| crystal | symmetry | theory | remark | result |
|---|---|---|---|---|
| zinc hafnium oxide ZnHfO3 | R-3, rhombohedral | PBEsol | - | G_VRH 39.84 GPa; E_VRH 110.8 GPa; elastic constant C11 298.6 GPa; elastic constant C12 167.6 GPa; elastic constant C13 101.2 GPa |
| strontium aluminum phosphide SrAl2P2 | P6_3/mmc, hexagonal | PBEsol | - | G_VRH 44.93 GPa; E_VRH 110.5 GPa; elastic constant C11 131.9 GPa; elastic constant C12 37.61 GPa; elastic constant C13 35.63 GPa; elastic constant C33 130.3 GPa |
| cesium aluminum silicide CsAlSi | P6_3/mmc, hexagonal | PET-OMAD-S (machine-learned potential) | - | G_VRH 19.65 GPa; E_VRH 48.27 GPa; elastic constant C11 85.97 GPa; elastic constant C12 25.98 GPa; elastic constant C13 7.04 GPa; elastic constant C33 39.95 GPa |
| bismuth gallium oxide BiGaO3 | Pmc2_1, orthorhombic | SevenNet-l3i5+D3(BJ) (machine-learned potential) | - | G_VRH 49.92 GPa; E_VRH 128.6 GPa; νH 0.288; vL (polycrystal) 4.477 km s⁻¹; polycrystalline transverse sound velocity 2.443 km s⁻¹; θD^el 345.2 K |
| ordered CdS0.2Se0.8 | I-4, tetragonal | Stillinger-Weber (force field) | - | G_VRH 33.05 GPa; E_VRH 82.60 GPa; elastic constant C11 94.94 GPa; elastic constant C12 33.04 GPa; elastic constant C13 36.87 GPa; elastic constant C33 91.18 GPa |
| FeAuF6 | R-3 | PBEsol | - | G_VRH 14.69 GPa; E_VRH 33.63 GPa; elastic constant C11 32.60 GPa; elastic constant C12 -5.51 GPa; elastic constant C13 15.49 GPa; elastic constant C33 47.09 GPa |
| AgGaO2 | I-42d | PET-OMAD-S (machine-learned potential) | doubtful: the cell is unstable against strain in DFT | G_VRH 17.73 GPa; E_VRH 50.52 GPa; elastic constant C11 151.1 GPa; elastic constant C12 118.3 GPa; elastic constant C13 103.0 GPa; elastic constant C33 107.0 GPa |
| Sc4Sb2AsTe | Cmmm | PET-OMat-S (machine-learned potential) | - | G_VRH 38.82 GPa; E_VRH 97.87 GPa; νH 0.261; vL (polycrystal) 4.738 km s⁻¹; polycrystalline transverse sound velocity 2.696 km s⁻¹; θD^el 307.9 K |
| Ti5Zn | P4/mmm | PET-OMAD-S (machine-learned potential) | doubtful: it relaxed to a cell whose proportions differ from the given one's by over 8% | G_VRH 31.92 GPa; E_VRH 86.56 GPa; elastic constant C11 149.9 GPa; elastic constant C12 56.37 GPa; elastic constant C13 87.56 GPa; elastic constant C33 141.5 GPa |
| intermetallic Cu3Ti | Fm-3m, cubic | PET-OMat-S (machine-learned potential) | - | G_VRH 37.48 GPa; E_VRH 103.1 GPa; elastic constant C11 228.2 GPa; elastic constant C12 52.26 GPa; elastic constant C13 131.8 GPa; elastic constant C33 149.2 GPa |
| indium lithium iodide In4LiI5 | R-3m, rhombohedral | PET-OMat-S (machine-learned potential) | - | G_VRH 5.29 GPa; E_VRH 14.12 GPa; elastic constant C11 17.23 GPa; elastic constant C12 10.42 GPa; elastic constant C13 12.91 GPa; elastic constant C33 25.29 GPa |
| titanium iridium cobalt germanide TiIrCoGe | I-4m2, tetragonal | PBEsol | - | G_VRH 72.81 GPa; E_VRH 198.0 GPa; elastic constant C11 286.4 GPa; elastic constant C12 234.8 GPa; elastic constant C13 178.2 GPa; elastic constant C33 362.0 GPa |